First-principles data

Mg$_{6}$Cr$_{2}$S$_{9}$ (No. 162) was studied in r²SCAN, where its heat of formation equals -1.4 eV/atom.
Sr$_{3}$BN$_{3}$ (No. 123) (temperature: 900, bands: hse06, carriers: electrons, doping: 19) was studied in perturbation theory (r2SCAN), where its electronic relative permittivity ε$_{el}$ provided to AMSET equals 5.1.
Within r²SCAN, Ba$_{2}$NbO$_{4}$ (No. 139) is found to have a lowest principal plasma energy of 0.42 eV, an ω$_{p}$,mid/ω$_{p}$,max (principal values) of 1, a solar-weighted absorptance of a planar surface of 70 %, a light transmittance τ$_{v}$ of a layer of thickness 10 nm under daylight illumination of 96 %, a localised surface plasmon Q factor (−ε$_{1}$/ε$_{2}$) for 633 nm light of 0.00 and a reflectance (633 nm) of 5 %.
InAs (No. 136) was studied in r2SCAN+rVV10, where its heat of formation equals -0.3 eV/atom. Measurements on InAs (ZnS type, F-43m) find a formation enthalpy of -57.7 kJ/mol (298 K).
Lu$_{4}$SiSe$_{3}$ (No. 139) was studied in r²SCAN, where its heat of formation equals -1.7 eV/atom.
Within r²SCAN, OsGaAl2 (P42/mnm) is found to have a bulk modulus K of 135 GPa.
Within r²SCAN, Ti$_{2}$Ag$_{5}$B$_{2}$ (No. 59) is found to have a cell volume per atom of 14 Å3/atom.
Within r²SCAN, Hf$_{2}$Be$_{2}$C$_{3}$ (No. 166) is found to have an electron-phonon resistivity at 300 K of 15 μΩ-cm.